crystal, system, method, remark, log10 of the relative uptake rate on Cu(111) versus SiOCH at 250 °C, log10 of the relative uptake rate on Cu(111) versus SiOCH at 350 °C
bare Cu(111) against SiOCH (modelled by methylated amorphous SiO2 with 2.8 Si-CH3 and 1.4 OH per nm²), "initial uptake of bis(ethylcyclopentadienyl)ruthenium after the inhibitor (tert-butyl)(dimethylamino)dimethylsilane (100 Pa; a full layer wherever it stays), precursor at 10 Pa", transition-state theory on r²SCAN+rVV10 (no better than guessing on published processes), "this method missed its lab check on sticking probabilities; first steps on ideal surfaces, not a film's selectivity; one patch of a glass that a learned potential made; the slab may have a lower form; this approach missed its lab check on selectivity; uptake on Cu(111) may be too high; uptake on SiOCH may be too high", 20.6, 16.8